First-principles data

Formula & Space group & Case & Theory & Calculated band gap [eV] & experiment \\
\hline
(110)-oriented Ga$_{2}$SiS surface & I-42d & 7.8 Å slab & PBEsol & 0.94 & - \\
magnesium indium selenide (MgIn$_{2}$Se$_{4}$) & I-42m & (101) surface, 20.7 Å slab & PBEsol & 0.88 & - \\
RbMg$_{2}$Hg$_{2}$As$_{3}$ & Pmmm & - & HSE06 & 0.49 & - \\
In$_{4}$P$_{3}$Sb & - & (11-20)-oriented film, parent-cubic {110} orientation, thickness of about 11 Å, with replacement of the outermost antimony by bismuth & HSE12s & 1.19 & - \\
(100)-oriented Zr$_{4}$Ag$_{3}$ surface & I4/mmm & 6.7 Å slab & r²SCAN & 0.00 & - \\
Hf$_{2}$Zr$_{2}$S$_{5}$Te$_{3}$ & Pm & freestanding sheet, 3-layer slab & r²SCAN+D3(BJ) & 0.00 & - \\
Sc$_{3}$Ta$_{2}$NbC$_{6}$ & - & (010)-oriented film, ~14 Å slab cut parallel to the {11-20} planes of the hexagonal parent structure & HISS & 0.00 & - \\
(101)-oriented Hf$_{5}$RhSb$_{2}$ surface & I4/mcm & 12.2 Å slab & HSE06 & 0.00 & - \\
YPtAg & - & (010) film, about 14 Å thick (on the ordered crystal's own axes) & WC & 0.00 & - \\
(110)-oriented TiAu$_{2}$Cu surface & P4/mmm & 6.3 Å slab & r²SCAN & 0.00 & - \\
(100)-oriented InAlN$_{2}$ surface & Pna2$_{1}$ & 8.6 Å slab & TPSS & 1.13 & Al0.5In0.5N (alloy, wurtzite, P63mc): optical gap = 2.56 eV (film, sputtered on sapphire, degenerate n-type 10^20-10^21 cm-3, Burstein-Moss shifted) \\
Mg$_{2}$HfO$_{4}$ & C2/m & - & r²SCAN & 4.49 & - \\